Calculated properties

When the reaction [C2H3O2]* + MoOF4 → F* + [C2H3O2]MoOF3* at a full inhibitor layer of acetic acid (bound by AcOH + OH* → C2H3O2* + H2O; 5.4 per nm²), less one molecule per cell, on amorphous Al2O3 with 7.2 OH per nm² (1.11 nm² cell) is calculated with r2SCAN+rVV10 (remark: an unconfirmed saddle; one patch of a glass that a learned potential made; the reference layer relaxed to a lower form; the slab has a lower form), the QTAIM charge of the reacting Al atom at the transition state is 2.60 e, the QTAIM charge of the reacting O atom at the transition state is -1.33 e, the QTAIM charge of the reacting Mo atom at the transition state is 3.00 e and the QTAIM charge of the reacting F atom at the transition state is -0.63 e.